First-principles data

According to DFT-PBE, LuN in Fm-3m has a polycrystalline longitudinal sound velocity of 5.624 km/s, a transverse elastic wave velocity in the polycrystal of 3.513 km/s and a Debye temperature (elastic) of 486.8 K.
According to PET-OMAD-S (machine-learned potential), Ga$_{6}$P$_{3}$Sb$_{2}$As in C2, #5 has a polycrystalline longitudinal sound velocity of 4.778 km/s, a transverse elastic wave velocity in the polycrystal of 2.728 km/s and a Debye temperature (elastic) of 316.9 K.
According to DFT (r2SCAN), Sr$_{3}$Zr$_{2}$RuO$_{9}$ in P$\bar{3}$m1, #164 has a polycrystalline longitudinal sound velocity of 7.015 km/s, a transverse elastic wave velocity in the polycrystal of 3.716 km/s and a Debye temperature (elastic) of 519.7 K.
At the EAM (force field) level, Cu shows a polycrystalline longitudinal sound velocity of 4.753 km/s, a transverse elastic wave velocity in the polycrystal of 2.317 km/s and a Debye temperature (elastic) of 340.3 K. When Cu (Fm-3m) is measured, the longitudinal speed of sound is 4.76 km/s (293 K, ultrasonic), the transverse speed of sound is 2325 m/s (298 K, annealed) and the Debye temperature is 345 K (approximate).
At the DFT (r2SCAN) level, zinc-blende GaSb in F-43m shows a polycrystalline longitudinal sound velocity of 4.043 km/s, a transverse elastic wave velocity in the polycrystal of 2.331 km/s and a Debye temperature (elastic) of 251.1 K. Experimentally, it has a longitudinal speed of sound of 4.3 km/s, a transverse speed of sound of 2.52 km/s and a Debye temperature of 265 K (bulk value).
At the DFT (r2SCAN) level, diamond-cubic Ge in Fd-3m shows a polycrystalline longitudinal sound velocity of 5.233 km/s, a transverse elastic wave velocity in the polycrystal of 3.228 km/s and a Debye temperature (elastic) of 373.6 K. Measurements on it find a longitudinal speed of sound of 5.41 km/s, a transverse speed of sound of 3.207 km/s (cubic, 0 K) and a Debye temperature of 378 K (diamond, 0 K).
At the DFT (LDA) level, rock-salt ScN in Fm-3m shows a polycrystalline longitudinal sound velocity of 10.00 km/s, a transverse elastic wave velocity in the polycrystal of 6.196 km/s and a Debye temperature (elastic) of 918.0 K. In the lab, it shows a Debye temperature of 721 K.
According to DFT-PBE, K4AgAuSb2 in C2/m has a polycrystalline longitudinal sound velocity of 2.615 km/s, a transverse elastic wave velocity in the polycrystal of 1.426 km/s and a Debye temperature (elastic) of 144.7 K.